Simulation summary

We ran r²SCAN on a Zn atom (with a share of the trapped electrons; neighbours O at 1.89 and 1.95 Å; nearest metal Ga at 2.34 Å; 2.74 Å from the defect) at interstitial H (charge -1; as a hydroxyl; nearest metals Ga at 2.4 Å, Zn at 2.5 Å, Ga at 2.5 Å, Zn at 2.7 Å and Zn at 2.8 Å) in amorphous phase of InGaZnO4 (3 K/ps quench) (remark: not checked against measurements; a learned potential made the glass; it may ionize in a larger cell; metals trap two of the electrons, and in HSE06 such forms are almost never as stable as charge +1; includes a lasting rearrangement of the glass; without the cell's charged background, about 0.2 eV higher per unit of positive charge; with the core hole its sign may differ) and found that its initial-state Zn 1s binding-energy shift (relative to its element's mean in the defect-free film) is 0.64 eV and its initial-state Zn 1s binding-energy shift (relative to the same atom without the defect) is 0.33 eV.